First-principles data

Q: What does PBE+D3(BJ) give for orthorhombic LiSi2N3(110) surface in Cmc21 (4.6 Å thick) (remark: doubtful: it includes the strain energy of another functional's geometry)?
A: The γ_surf is 2.14 J m⁻².

Q: What does PBE+D3(BJ) give for trigonal ZnPbNP(11-20) surface in P3m1 (7.5 Å thick) (remark: doubtful: it includes the strain energy of another functional's geometry)?
A: The γ_surf is 0.86 J m⁻².

Q: What does SevenNet-0 (machine-learned potential) give for trigonal W2Mo(10-10) surface in P-3m1 (11.6 Å thick)?
A: The γ_surf is 4.41 J m⁻².

Q: What does r2SCAN+D3(BJ)-ATM give for tetragonal NbSiAs(100) surface in P4/nmm (6.9 Å thick)?
A: The γ_surf is 2.24 J m⁻².